Calculated properties

crystal & case & functional & remark & defect level E(0/-1) − E$_{v}$, hydrostatic strain with ΔV/V₀ = -1.5% [eV] & defect level E(0/-1) − E$_{v}$, hydrostatic strain with ΔV/V₀ = +1.5% [eV] & thermodynamic transition level ε(0/-1) relative to the valence band maximum under -2% biaxial strain in the (001) plane [eV] & thermodynamic transition level ε(0/-1) relative to the valence band maximum under +2% biaxial strain in the (001) plane [eV] & (0/-1) charge transition level above the VBM at -1% strain under uniaxial stress along [100] [eV] & (0/-1) charge transition level above the VBM at +1% strain under uniaxial stress along [100] [eV] \\
\hline
monoclinic HfO$_{2}$ & Nb$_{\mathrm{Hf}}$–N$_{\mathrm{O}}$ complex, most stable configuration of each charge state & HSE06 & the supercell may bias an open shell's anisotropy; its two charges lie on unlike sites or axes; not checked against measurements & 4.383 & 4.270 & 4.559 & 4.134 & 4.384 & 4.251 \\